Simulation summary

* AuPt5 (Cmmm), cell parameters taken from Pt5Ni: BEEF-vdW average DOS within approximately ±0.2 eV of the Fermi level 1.367 states/eV per atom
* CuCo2Ca2O5 (Amm2), +2% biaxial (001) strain at constant perpendicular cell length: PBEsol (remark: doubtful) average DOS within approximately ±0.2 eV of the Fermi level 0.722 states/eV per atom, DOS spin polarization near E_F -60.43 %
* SnMg7S6Se2 (P3m1): HSE06 calculated bandgap energy 1.71 eV
* In3Ga3PSb5 (Pmm2), -3.6% biaxial strain in the (001) plane: r2SCAN distance from antimony to the furthest atom in its first coordination sphere 3.869 Å, lattice strain perpendicular to the (001) planes 7.459 %
* Pb2AgAs3 (Cc), cell parameters taken from AgGe2As3: PBEsol average DOS within approximately ±0.4 eV of the Fermi level 0.451 states/eV per atom
* SrAsP2 (P-1): r2SCAN S-wave velocity of the polycrystalline material 2.655 km s⁻¹, Debye temperature from elastic constants 305.8 K
* antiperovskite SnY3C: PET-OMat-S (machine-learned potential) formation energy per atom -0.71 eV atom⁻¹
* AlCu2Ca (R-3m): r²SCAN+D4 average volume per atom 19.0 Å3/atom